DFT results

We ran HSE on yttrium diselenide (YSe₂) (space group P1̄, #2) and found that its lattice constant a is 9.353 Å, its b-axis length is 4.470 Å, its length of lattice vector c is 7.630 Å, its D_calc is 5.164 g cm⁻³, its mean NN distance is 2.679 Å and its average nearest-neighbor distance for selenium atoms is 2.595 Å. We ran rev-vdW-DF2 on the (100) surface of MgZn2S2Se (space group Imm2) (5.8 Å film) and found that its calculated lowest direct band-gap energy E_dir is 2.156 eV. When BaMg9Al3 (space group C2/m) is calculated with HSE, the DOS within ~0.4 eV of EF is 0.358 states/eV per atom. When Al substituting for Hg in CdHgS2 (space group R3m) (1 in 7) is calculated with GGA-PBEsol, the substitutional energy is -1.63 eV.